Crystal	Space group	System	Theory	Remark	Result
Mg8Bi2O11	No. 39	-	r²SCAN+U	-	calculated density 5.57 g/cm3; formation energy ΔEcp relative to the most competing phases 40 meV per atom
Cs5Na24	I-43m	-	r²SCAN	-	magnetic moment per atom 0.00 μB/atom
GeNb6O16	Cc	-	r²SCAN	-	formation energy from the elements -2.75 eV per atom
Na12V4O15(O2)	Pm	-	r²SCAN	-	K0 46 GPa
Zn3Mg7O10	No. 65	-	derived from a search for surface states (r²SCAN)	may differ on a face or cut of like energy	surface band gap as a percentage of the bulk gap at the semi-local level 76 %
Be7Co4Ti3Si	No. 166	(01-18) slab	r²SCAN	-	work function 4.19 eV
Co3As2O6	No. 55	-	r²SCAN+U	-	volume per atom 15.9 A^3/atom
Zn3Cs2S4	No. 72	(001) slab	r²SCAN	may be polar	surface energy γ 1.06 J/m^2